Computed values

Ca1 Ga1 Mg3 Sr1 (R3m); PBEsol; volume: 26.5 Å³ per atom